DFT results

| compound | symmetry | functional | heat of formation [eV per atom] | observed |
|---|---|---|---|---|
| BInN2 | R3m | DFT-LDA | -0.37 | - |
| Pb2CrN2 | I4/mmm | rev-vdW-DF2 | 0.53 | - |
| MgO6Sn5 | P4mm | rev-vdW-DF2 | -1.61 | - |
| AuIn5Se8 | F-43m | r2SCAN meta-GGA | -0.60 | - |
| B2 RhTi | - | DFT (PBEsol) | -0.72 | RhTi (phase not stated): formation enthalpy = -143 kJ/mol (calorimetry at 1400 K, high-temperature mixing calorimetry) |
| AlCu2Pt | R3m | DFT (PBEsol) | -0.42 | - |
| BaSrGe2O6 | P4/mmm | DFT (PBE) | -2.05 | - |
| Ag2BaSb4Zr | P4mm | DFT-LDA | -0.48 | - |